Relaxed structures from a DFT study of the step SiCl4 → SiCl3* + Cl* on bare monoclinic HfO2(-111)

They can include metastable forms, forms that only their symmetry keeps from distorting, and reference structures, such as a clean host or a free molecule. Many lattices were held, and may come from another functional. Learned potentials proposed many of the starting structures, and made any amorphous part.

A slab (4 Cl, 36 Hf, 72 O and 1 Si atoms), relaxed in r2SCAN+rVV10 with the first 36 atoms held:
113
Lattice="11.8704 0 0 -4.9449 11.0328 0 0 0 22" pbc="T T F"
O 7.925 3.174 4.75
O 2.319 6.852 4.75
O -3.286 10.529 4.75
O 10.59 0.415 5.198
O 4.985 4.093 5.198
O -0.62 7.771 5.198
O 4.385 0.5 5.303
O -1.22 4.177 5.303
O 5.045 7.855 5.303
O 8.164 0.628 5.699
Hf 9.442 2.306 5.654
O 2.559 4.306 5.699
Hf 3.837 5.984 5.654
O -3.046 7.983 5.699
Hf -1.768 9.662 5.654
O 1.771 1.988 5.886
Hf 3.791 2.556 5.91
O 8.036 5.665 5.886
Hf -1.815 6.234 5.91
O 2.431 9.343 5.886
Hf 4.451 9.911 5.91
Hf 6.25 0.095 6.195
Hf 0.579 0.316 6.175
Hf 0.645 3.773 6.195
Hf 6.844 3.994 6.175
Hf 6.91 7.45 6.195
Hf 1.239 7.671 6.175
O 5.826 2.099 6.693
O 0.221 5.776 6.693
O 6.486 9.454 6.693
O -0.571 2.208 6.904
O 5.695 5.886 6.904
O 0.089 9.564 6.904
O 8.513 3.061 7.242
O 2.908 6.738 7.242
O -2.697 10.416 7.242
O 3.742 2.893 7.879
O -1.87 6.59 7.886
O 4.398 10.257 7.872
O 6.633 0.179 8.249
O 1.032 3.867 8.244
O 7.305 7.534 8.252
O 0.218 0.263 8.479
O 6.5 3.948 8.478
O 0.891 7.632 8.48
Hf 5.488 2.026 8.777
Hf -0.131 5.715 8.78
Hf 6.162 9.375 8.786
O -1.395 4.11 8.915
O 4.878 7.778 8.913
O 4.214 0.431 8.962
Hf -0.276 2.251 9.024
Hf 5.988 5.926 9.021
Hf 0.356 9.615 9.044
Hf 2.944 7.197 9.215
Hf -2.696 10.886 9.247
Hf 8.543 3.551 9.25
O 4.042 5.351 9.324
O -1.561 9.038 9.334
O 9.656 1.676 9.354
Hf 8.381 0.097 9.466
Hf 2.762 3.753 9.484
Hf -2.841 7.452 9.531
O 1.765 1.843 9.771
O 8.031 5.525 9.805
O 2.418 9.185 9.795
O 7.224 1.927 10.017
O 1.626 5.609 10.011
O -3.977 9.281 10.031
O 4.532 2.896 10.382
O -1.096 6.554 10.396
O 5.104 10.173 10.359
O -0.216 2.831 11.003
O 6.016 6.424 11.028
O 0.456 10.118 11.093
O 3.25 7.279 11.334
O 8.831 3.577 11.361
O -2.347 10.962 11.359
O 8.025 0.001 11.566
O 2.435 3.696 11.561
O -3.202 7.376 11.625
Hf 2.17 9.072 11.927
O 0.142 0.17 11.989
Hf 1.392 1.799 12.085
Hf 7.605 2.001 12.07
Hf 7.701 5.474 12.089
Hf 2.022 5.683 12.059
Hf -3.581 9.406 12.178
Hf 4.49 3.261 12.341
O 0.942 7.49 12.327
Hf 5.132 10.616 12.311
O 6.5 3.787 12.375
Hf -1.106 6.904 12.379
O 5.724 1.42 12.646
Hf -1.187 3.501 12.6
O 0.141 5.156 12.611
Hf 5.112 7.178 12.623
O 6.358 8.889 12.63
Hf -0.672 10.883 12.589
O -1.522 8.908 12.669
O 9.476 1.603 12.938
O 3.892 5.303 12.938
O 3.306 1.752 12.984
O 3.909 9.05 13.028
O -2.321 5.346 13.064
O 0.291 2.562 13.51
O 6.607 6.288 13.521
O 0.952 9.818 13.709
Cl -3.035 10.553 14.385
Si 0.806 9.119 15.145
Cl -0.474 7.475 15.191
Cl 2.567 8.39 15.833
Cl 0.058 10.458 16.462

A slab (4 Cl, 36 Hf, 72 O and 1 Si atoms), relaxed in rev-vdW-DF2 with the first 36 atoms held:
113
Lattice="11.8704 0 0 -4.9449 11.0328 0 0 0 22" pbc="T T F"
O 7.925 3.174 4.75
O 2.319 6.852 4.75
O -3.286 10.529 4.75
O 10.59 0.415 5.198
O 4.985 4.093 5.198
O -0.62 7.771 5.198
O 4.385 0.5 5.303
O -1.22 4.177 5.303
O 5.045 7.855 5.303
O 8.164 0.628 5.699
Hf 9.442 2.306 5.654
O 2.559 4.306 5.699
Hf 3.837 5.984 5.654
O -3.046 7.983 5.699
Hf -1.768 9.662 5.654
O 1.771 1.988 5.886
Hf 3.791 2.556 5.91
O 8.036 5.665 5.886
Hf -1.815 6.234 5.91
O 2.431 9.343 5.886
Hf 4.451 9.911 5.91
Hf 6.25 0.095 6.195
Hf 0.579 0.316 6.175
Hf 0.645 3.773 6.195
Hf 6.844 3.994 6.175
Hf 6.91 7.45 6.195
Hf 1.239 7.671 6.175
O 5.826 2.099 6.693
O 0.221 5.776 6.693
O 6.486 9.454 6.693
O -0.571 2.208 6.904
O 5.695 5.886 6.904
O 0.089 9.564 6.904
O 8.513 3.061 7.242
O 2.908 6.738 7.242
O -2.697 10.416 7.242
O 3.738 2.894 7.892
O -1.875 6.59 7.899
O 4.394 10.257 7.885
O 6.637 0.181 8.26
O 1.036 3.87 8.256
O 7.309 7.536 8.264
O 0.216 0.26 8.496
O 6.499 3.946 8.494
O 0.89 7.629 8.496
Hf 5.487 2.025 8.791
Hf -0.133 5.713 8.794
Hf 6.161 9.373 8.801
O -1.399 4.107 8.931
O 4.874 7.775 8.928
O 4.209 0.429 8.977
Hf -0.273 2.254 9.045
Hf 5.991 5.928 9.042
Hf 0.359 9.617 9.065
Hf 2.937 7.191 9.234
Hf 8.536 3.543 9.271
O 4.043 5.347 9.345
Hf -2.702 10.878 9.268
O 9.657 1.672 9.375
O -1.56 9.033 9.355
Hf 8.381 0.091 9.495
Hf 2.762 3.748 9.513
Hf -2.842 7.446 9.561
O 1.763 1.839 9.798
O 8.027 5.521 9.835
O 2.413 9.182 9.823
O 1.62 5.602 10.046
O 7.218 1.919 10.053
O -3.983 9.273 10.067
O 4.535 2.887 10.418
O -1.093 6.545 10.433
O 5.104 10.16 10.394
O -0.222 2.829 11.042
O 6.011 6.424 11.067
O 0.447 10.117 11.13
O 8.834 3.574 11.394
O 3.252 7.277 11.366
O -2.342 10.96 11.395
O 2.434 3.687 11.602
O 3.079 11.027 11.607
O -3.201 7.37 11.667
O 0.138 0.163 12.027
Hf 2.167 9.066 11.97
Hf 1.39 1.792 12.131
Hf 7.605 1.996 12.117
Hf 7.7 5.469 12.136
Hf 2.022 5.678 12.105
Hf -3.581 9.402 12.23
Hf 4.486 3.254 12.39
O 6.498 3.783 12.426
Hf -1.11 6.893 12.428
O 0.938 7.485 12.382
Hf 5.126 10.606 12.36
Hf -0.674 10.875 12.649
O 5.724 1.415 12.707
Hf -1.191 3.489 12.656
O 0.142 5.146 12.673
Hf 5.107 7.169 12.679
O -1.523 8.9 12.736
O 6.357 8.883 12.694
O 9.47 1.596 13.004
O 3.886 5.297 13.003
O 3.301 1.746 13.051
O -2.327 5.336 13.13
O 3.9 9.039 13.091
O 0.291 2.547 13.57
O 6.608 6.278 13.582
O 0.961 9.818 13.772
Cl -3.043 10.55 14.44
Si 0.817 9.119 15.224
Cl -0.457 7.452 15.266
Cl 2.592 8.405 15.933
Cl 0.045 10.467 16.54

A slab (4 Cl, 36 Hf, 72 O and 1 Si atoms), relaxed in PBEsol with the first 36 atoms held:
113
Lattice="11.8704 0 0 -4.9449 11.0328 0 0 0 22" pbc="T T F"
O 7.925 3.174 4.75
O 2.319 6.852 4.75
O -3.286 10.529 4.75
O 10.59 0.415 5.198
O 4.985 4.093 5.198
O -0.62 7.771 5.198
O 4.385 0.5 5.303
O -1.22 4.177 5.303
O 5.045 7.855 5.303
O 8.164 0.628 5.699
Hf 9.442 2.306 5.654
O 2.559 4.306 5.699
Hf 3.837 5.984 5.654
O -3.046 7.983 5.699
Hf -1.768 9.662 5.654
O 1.771 1.988 5.886
Hf 3.791 2.556 5.91
O 8.036 5.665 5.886
Hf -1.815 6.234 5.91
O 2.431 9.343 5.886
Hf 4.451 9.911 5.91
Hf 6.25 0.095 6.195
Hf 0.579 0.316 6.175
Hf 0.645 3.773 6.195
Hf 6.844 3.994 6.175
Hf 6.91 7.45 6.195
Hf 1.239 7.671 6.175
O 5.826 2.099 6.693
O 0.221 5.776 6.693
O 6.486 9.454 6.693
O -0.571 2.208 6.904
O 5.695 5.886 6.904
O 0.089 9.564 6.904
O 8.513 3.061 7.242
O 2.908 6.738 7.242
O -2.697 10.416 7.242
O 3.739 2.887 7.879
O -1.873 6.583 7.886
O 4.395 10.251 7.873
O 6.631 0.179 8.249
O 1.028 3.868 8.243
O 7.302 7.535 8.251
O 0.218 0.26 8.476
O 6.501 3.945 8.475
O 0.892 7.63 8.478
Hf 5.485 2.02 8.771
Hf -0.135 5.71 8.774
Hf 6.159 9.37 8.781
O -1.397 4.106 8.922
O 4.875 7.775 8.918
O 4.212 0.427 8.967
Hf -0.274 2.251 9.023
Hf 5.989 5.926 9.02
Hf 0.357 9.617 9.049
Hf 2.937 7.194 9.217
Hf -2.702 10.88 9.248
Hf 8.537 3.545 9.251
O 4.042 5.351 9.324
O -1.563 9.036 9.329
O 9.654 1.675 9.35
Hf 8.381 0.096 9.472
Hf 2.761 3.753 9.489
Hf -2.842 7.452 9.537
O 1.761 1.84 9.773
O 8.026 5.522 9.807
O 2.411 9.183 9.801
O 7.224 1.921 10.019
O 1.626 5.604 10.012
O -3.979 9.276 10.034
O 4.531 2.899 10.375
O -1.096 6.557 10.393
O 5.105 10.175 10.358
O -0.22 2.819 11.006
O 6.017 6.426 11.027
O 0.444 10.105 11.102
O 3.243 7.277 11.337
O 8.824 3.574 11.364
O -2.35 10.956 11.358
O 2.431 3.689 11.563
O -3.203 7.371 11.626
O 3.075 11.026 11.569
Hf 2.163 9.063 11.933
O 0.139 0.157 12.003
Hf 1.387 1.787 12.088
Hf 7.603 1.997 12.071
Hf 7.699 5.466 12.086
Hf 2.023 5.679 12.058
Hf -3.58 9.403 12.182
Hf 4.489 3.255 12.334
O 0.939 7.481 12.343
Hf 5.125 10.607 12.311
O 6.499 3.779 12.383
Hf -1.11 6.894 12.378
O 5.717 1.418 12.646
Hf -1.189 3.492 12.6
O 0.138 5.148 12.612
Hf 5.112 7.17 12.623
O 6.358 8.884 12.647
Hf -0.683 10.877 12.603
O -1.53 8.898 12.684
O 9.473 1.595 12.936
O 3.892 5.296 12.933
O 3.304 1.75 12.98
O 3.908 9.041 13.03
O -2.322 5.34 13.062
O 0.284 2.552 13.513
O 6.602 6.275 13.52
O 0.948 9.822 13.719
Cl -2.998 10.584 14.361
Cl -0.455 7.447 15.199
Si 0.796 9.116 15.164
Cl 2.567 8.428 15.883
Cl 0.011 10.439 16.486
